Simulation summary

According to RPBE//rev-vdW-DF2, the surface step CH2CHCO* + O* → CHCHCO* + OH* on the (0001) face of cobalt has a barrier height from the separately adsorbed reactants of 1.09 eV.
At the HSE06 on r²SCAN geometries level, an O atom (bonded to 1 In, 1 Ga and 1 Zn; to 1 In, 2 Ga and 1 Zn without the defect; 3.22 Å from the defect) at interstitial H (charge -1; as a hydroxyl; nearest metals Zn at 2.2 Å, Zn at 2.3 Å, Ga at 2.4 Å, In at 2.7 Å and In at 3.0 Å) in InGaZnO4 (amorphous) (remark: such values missed their lab check; a learned potential made the glass; it may ionize in a larger cell; metals trap two of the electrons, and in HSE06 such forms are almost never as stable as charge +1; includes a lasting rearrangement of the glass) shows a NQCC C_Q for ¹⁷O of -4.22 MHz.
At the DD-RSH-CAM level, Au_Si in Si2ON2 (Cmc21) (remark: spin-orbit coupling matters here, and is left out; less sure for a partly filled d or f shell; the carriers may be the host's own; a charge may not be stable; the host's gap may be too wide) shows a (+3/+1) defect level above the top of the valence band of 0.74 eV and a (+3/+1) defect level below the bottom of the conduction band of 7.36 eV.
According to ωB97M-V without VV10//ωB97X-D3(BJ), gaseous SeCl(NEtMe) (name: chloro(ethylmethylamido)selenium) (remark: not checked against measurements) has a mean static electronic polarizability ⟨α⟩ of 13.5 Å^3.
According to r²SCAN+rVV10, wurtzite Al0.67Sc0.33N in which Zn replaces 12.5% of the cations and 4.17% of the N sites are left vacant for charge compensation (zero stress, single Al26Sc16Zn6N46 SQS, homogeneous polarization switching via the nonpolar h-BN-like phase) has a volume per cation site at the transition state of 22.56 Å^3, a transition-state c/a ratio of 1.301 and a calculated band gap Eg (at the transition state) of 0.9 eV.
At the r²SCAN+rVV10//rev-vdW-DF2 level, the reaction Co(tmeda)Cl2* + SiI3* → Co(tmeda)Cl* + SiClI3* on Co/Si-terminated CoSi(100) (tmeda: tetramethylethylenediamine) (remark: the same calculation in rev-vdW-DF2 missed its lab check; the energy of spin polarization is rev-vdW-DF2's; close to its periodic image, so may depend on the cell's size; may be too high, as its change with spin is borrowed; the barrier may be too low, as DFT didn't follow the whole path; the barrier may be far too high, as the path may not begin at the reactant's lowest pose; the slab's lower magnetic state isn't used) shows a barrier height from the separately adsorbed reactants of 2.11 eV.
At the GGA-PBEsol level, Cl randomly substituted for C in TaC (Fm-3m) (defect-to-lattice-site ratio 5.8:100, corresponding to 12% of the carbon positions) shows a DOS at EF of 0.34 states/(eV atom).
According to B3LYP-D4/C-PCM, the intermediate in the aqueous oxidation of the Si-H bond of SiH2(SiH3)-H (a cluster model of silicon) by HO2⁻ (3 further explicit waters, etchant at 1 mol/L, multistep oxidation; at this point: adduct) has a distance between the central Si and the leaving H of 1.499 Å, a d(Si–O) of the new bond of 1.997 Å and an angle θ between the newly formed bond and the bond to the leaving group (LG) of 80 °.